DFT results

- BiAsF10 (space group P4/m): PBE+D3 (remark: doubtful: it includes the strain energy of another functional's geometry) formation energy referenced to the I4/m phases of BiF5 and AsF5 39.73 meV per atom